{"compound": "the reaction Al(CH3)2Cl* → Al(CH3)2* + Cl* on Al-terminated RuAl(100) precovered with 16.7 O per nm²", "system": "1.07 nm² cell", "method": "rev-vdW-DF2", "remark": "this method missed its lab check on clean surfaces' barriers; the layer has a lower arrangement that the search missed; the surface itself rearranges; counts from the reactant's rearranged layer; any barrier to entering the layer is left out", "energy of the transition state relative to the gas-phase reactant [eV]": -2.37}
{"compound": "reaction Ru(cymene)(chd)* → Ru(cyclo[CH2CHCHCHCHCH])(cymene)* + H* on Ru(0001) precovered with 5.7 CO per nm²", "system": "1.59 nm² cell, chd: 1,3-cyclohexadiene, cymene: p-cymene", "method": "optB88-vdW//rev-vdW-DF2", "remark": "the same calculation in rev-vdW-DF2 missed its lab check on clean surfaces' barriers; any barrier to entering the layer is left out", "energy of the transition state relative to the gas-phase reactant [eV]": -1.30}
{"compound": "Si2H6* decomposition to 2 SiH3* on the (110) surface of molybdenum already carrying 2.3 cyclopentadienyl (Cp) groups per square nanometer", "system": "A = 1.75 nm²", "method": "r²SCAN+rVV10//rev-vdW-DF2", "remark": "the same calculation in rev-vdW-DF2 missed its lab check on clean surfaces' barriers; the path may rise further; any barrier to entering the layer is left out; only an estimate, as no saddle converged; the top lies below the separated reactants or products", "energy of the transition state relative to the gas-phase reactant [eV]": -0.49}
{"compound": "dissociation of adsorbed (CH3)3CNH2 into adsorbed CH3C(CH2)(CH3)NH2 and H on Cl-precovered Ir(111) (6.8 Cl atoms per nm²)", "system": "A = 1.03 nm²", "method": "r²SCAN+rVV10//rev-vdW-DF2", "remark": "the same calculation in rev-vdW-DF2 missed its lab check on clean surfaces' barriers; any barrier to entering the layer is left out", "energy of the transition state relative to the gas-phase reactant [eV]": -1.02}
{"compound": "reaction RuCl2(CO)3* → RuCl2(CO)2* + CO* on Ru/Si-terminated CsCl-type RuSi(110) precovered with 6.2 CH3 per nm²", "system": "A = 0.97 nm²", "method": "optB88-vdW//rev-vdW-DF2", "remark": "the same calculation in rev-vdW-DF2 missed its lab check on clean surfaces' barriers; the surface itself rearranges; the layer rearranges into a higher form than its reference, and a lower one may exist", "energy of the transition state relative to the gas-phase reactant [eV]": -1.10, "energy of the transition state less that on the clean surface, both relative to the gas [eV]": 1.55}
{"compound": "elementary step SiH3Cl* → SiH3* + Cl* on the Cl-precovered (9.1 per nm²) Si-terminated NbSi2(10-12) surface", "system": "A = 1.53 nm²", "method": "optB88-vdW//rev-vdW-DF2", "remark": "the same calculation in rev-vdW-DF2 missed its lab check on clean surfaces' barriers; the layer has a lower arrangement that the search missed; the barrier may be too high, as the path starts above the reactants' lowest state; the surface itself rearranges; counts from the reactant's rearranged layer; the top may be too high, as its layer is in a higher form than the reactant's; the search may have missed a lower arrangement of the layer; may include a further rebuilding of the surface", "energy of the transition state relative to the gas-phase reactant [eV]": 2.10}
{"compound": "reaction Pt(CH3)3(Cp)* → Pt(CH3)2(Cp)* + CH3* on Si-terminated PtSi(011) (axes b < a < c) precovered with 2.5 H per nm²", "system": "A = 1.58 nm²", "method": "r²SCAN+rVV10//rev-vdW-DF2", "remark": "the same calculation in rev-vdW-DF2 missed its lab check on clean surfaces' barriers; any barrier to entering the layer is left out; only an estimate, as no saddle converged", "energy of the transition state relative to the gas-phase reactant [eV]": -0.46}
{"compound": "elementary step WOCl4* → WOCl3* + Cl* on the Si termination of tetragonal WSi2(112) at 12.1 nm⁻² O precoverage", "system": "A = 1.24 nm²", "method": "r²SCAN+rVV10//rev-vdW-DF2", "remark": "the same calculation in rev-vdW-DF2 missed its lab check on clean surfaces' barriers; the barrier may be far too high, as the path may not begin at the reactant's lowest pose; the surface itself rearranges; the layer rearranges into a higher form than its reference, and a lower one may exist; may include a further rebuilding of the surface; a lower path, on which other bonds change too, may exist", "energy of the transition state relative to the gas-phase reactant [eV]": -0.39}
{"compound": "elementary step CH3CHCH2* → CH3CCH2* + H* on the Al/Cu-terminated θ-CuAl2(101) surface", "method": "RPBE//rev-vdW-DF2", "energy of the transition state relative to the gas-phase reactant [eV]": 1.61}
{"compound": "decomposition of Si3H8* to SiH3SiH2* + SiH3* on CH2CHCH2-covered Co/Si-terminated CoSi(100) at 3.4 CH2CHCH2/nm²", "system": "A = 1.17 nm²", "method": "rev-vdW-DF2", "remark": "this method missed its lab check on clean surfaces' barriers; the barrier may be far too high, as the path may not begin at the reactant's lowest pose; the layer rearranges into a higher form than its reference, and a lower one may exist; a lower path, on which other bonds change too, may exist", "energy of the transition state relative to the gas-phase reactant [eV]": 0.67, "energy of the transition state less that on the clean surface, both relative to the gas [eV]": 3.74}
{"compound": "elementary step SiH2I2* → SiHI2* + H* on the Si termination of tetragonal MoSi2(112) at 5.6 nm⁻² I precoverage", "system": "A = 1.24 nm²", "method": "r²SCAN+rVV10//rev-vdW-DF2", "remark": "the same calculation in rev-vdW-DF2 missed its lab check on clean surfaces' barriers; the barrier may be far too high, as the path may not begin at the reactant's lowest pose; the surface itself rearranges; the layer rearranges into a higher form than its reference, and a lower one may exist; the search may have missed a lower arrangement of the layer", "energy of the transition state relative to the gas-phase reactant [eV]": 0.93}
{"compound": "reaction Ni(tmeda)Cl2* → NiCl2* + tmeda* on Ni/Si-terminated NiSi(111) precovered with 2.6 N(CH3)2 per nm²", "system": "1.54 nm² cell, tmeda: tetramethylethylenediamine", "method": "rev-vdW-DF2", "remark": "this method missed its lab check on clean surfaces' barriers; the path may rise further; any barrier to entering the layer is left out; only an estimate, as no saddle converged", "energy of the transition state relative to the gas-phase reactant [eV]": -0.73}
{"compound": "Co(CO)4* → Co(CO)3* + CO* on Si-terminated CoSi2(111) with 5.4 CH3 nm⁻² preadsorbed", "system": "A = 1.12 nm²", "method": "rev-vdW-DF2", "remark": "this method missed its lab check on clean surfaces' barriers; the surface itself rearranges; any barrier to entering the layer is left out; only an estimate, as no saddle converged", "energy of the transition state relative to the gas-phase reactant [eV]": -1.63}
{"compound": "reaction RhCp(CO)2* → Rh(CO)2* + (Cp)* on Rh(211) precovered with 7.9 O per nm²", "system": "A = 1.78 nm²", "method": "RPBE//rev-vdW-DF2", "remark": "the layer rearranges into a higher form than its reference, and a lower one may exist", "energy of the transition state relative to the gas-phase reactant [eV]": 1.14}
{"compound": "Ni(iPr-amd)2* → Ni(CH3CH(CH2)NC(CH3)NCH(CH3)CH3)(iPr-amd)* + H* on Al/Ni-terminated NiAl(110) precovered with 2.4 CH3 per 100 Å²", "system": "1.64 nm² cell, iPr-amd: N,N'-diisopropylacetamidinate", "method": "RPBE//rev-vdW-DF2", "remark": "any barrier to entering the layer is left out; DFT didn't follow the whole path", "energy of the transition state relative to the gas-phase reactant [eV]": 2.31}
{"compound": "SiH2Cl2* → SiHCl2* + H* on Ta-precovered, Si-terminated TaSi2(10-12) (17.7 Ta/nm²)", "system": "A = 1.53 nm²", "method": "rev-vdW-DF2", "remark": "this method missed its lab check on clean surfaces' barriers; the layer has a lower arrangement that the search missed; the barrier may be far too high, as the path may not begin at the reactant's lowest pose; the saddle is mainly another motion than the bond's breaking; further bonds break past the saddle", "energy of the transition state relative to the gas-phase reactant [eV]": -0.85}
{"compound": "the reaction Al(CH3)3* → Al(CH3)2* + CH3* on Al-terminated γ-TiAl(110) precovered with 17.5 F per nm²", "system": "1.37 nm² cell", "method": "rev-vdW-DF2", "remark": "this method missed its lab check on clean surfaces' barriers; the layer has a lower arrangement that the search missed; the barrier may be too high, as the path starts above the reactants' lowest state; the surface itself rearranges; the search may have missed a lower arrangement of the layer; may include a further rebuilding of the surface; any barrier to entering the layer is left out", "energy of the transition state relative to the gas-phase reactant [eV]": -0.20}
{"compound": "reaction Ni(CH2CHCH2)2* → Ni(CH2CHCH2)(CH2CCH2)* + H* on Ni-terminated δ-Ni2Si(100) (axes b < a < c) precovered with 13.4 Si per nm²", "system": "A = 1.05 nm²", "method": "r²SCAN+rVV10//rev-vdW-DF2", "remark": "the same calculation in rev-vdW-DF2 missed its lab check on clean surfaces' barriers; the barrier may be far too high, as the path may not begin at the reactant's lowest pose; the surface itself rearranges; DFT didn't follow the whole path", "energy of the transition state relative to the gas-phase reactant [eV]": -1.58}
{"compound": "reaction RhCl(CO)2* → Rh(CO)2* + Cl* on Si-terminated MnP-type RhSi(011) (axes b < a < c) precovered with 7.6 Cl per nm²", "system": "A = 1.58 nm²", "method": "RPBE//rev-vdW-DF2", "remark": "the layer rearranges into a higher form than its reference, and a lower one may exist; any barrier to entering the layer is left out; the top lies below the separated reactants or products", "energy of the transition state relative to the gas-phase reactant [eV]": 0.64}
{"compound": "the reaction MoO2Cl2* → MoO2Cl* + Cl* on Si-terminated Mo3Si(110) precovered with 7.4 Cl per nm²", "system": "1.35 nm² cell", "method": "rev-vdW-DF2", "remark": "this method missed its lab check on clean surfaces' barriers; the barrier may be too high, as the path starts above the reactants' lowest state; the layer rearranges into a higher form than its reference, and a lower one may exist; the saddle is mainly another motion than the bond's breaking", "energy of the transition state relative to the gas-phase reactant [eV]": 0.55, "energy of the transition state less that on the clean surface, both relative to the gas [eV]": 3.22}
{"compound": "the reaction Sc(Me-amd)Cp2* → Sc(cyclo[CCHCHCHCH])(Me-amd)(Cp)* + H* on Sc/Si-terminated ScSi(010) (axes c < a < b)", "system": "Me-amd: N,N'-dimethylacetamidinate", "method": "rev-vdW-DF2", "remark": "this method missed its lab check", "energy of the transition state relative to the gas-phase reactant [eV]": -1.68}
{"compound": "reaction TiF4* → TiF3* + F* on Al-terminated Al3Ti(110) precovered with 5.7 C2H5 per nm²", "system": "A = 1.4 nm²", "method": "RPBE//rev-vdW-DF2", "remark": "the barrier may be too high, as the path starts above the reactants' lowest state; the saddle has no imaginary mode on a rigid slab; the layer rearranges into a higher form than its reference, and a lower one may exist; any barrier to entering the layer is left out", "energy of the transition state relative to the gas-phase reactant [eV]": 2.15}